Compound  System  Functional  Remark  Result
La2O3(0001) (hexagonal, hydroxylated, 10.0 OH/nm²)  Si atom (in Cl5Si2; bonded to 3 Cl and Si, and to O of the surface) of the adsorbed product of the step O-H* + Si2Cl6 → O-Si(SiCl3)Cl2* + HCl (SiCl3 = trichlorosilyl), surface coverage 0.83 nm⁻²  HSE06 ΔSCF on r²SCAN+rVV10 geometries  its lab check passed, but had no case like this; one of several forms of this termination; the surface is metastable, as it has a lower form; the product may have lower forms; a little less sure, as it converged slowly  binding energy E_b of the silicon 2p3/2 level with respect to the vacuum level of the surface without adsorbates (calibrated to one measured line) 106.23 eV
bare (110)-oriented tantalum surface  ordered monolayer of the carboxylic acid C13H23F3O2 (R-COOH → RCOO* + ½ H2, R = 12,12,12-trifluorododecyl)  optB88-vdW on rev-vdW-DF2 geometries  not checked against measurements; a small difference, which magnifies errors; at one density or more, a carboxylate has bent over, and binds through its carbon too  energy change per molecule added on taking the packing density from 3.26 to 3.72 per nm² (negative if energy is released) -3.2 eV; energy change per molecule added on taking the packing density from 3.72 to 4.35 per nm² (negative if energy is released) -3.6 eV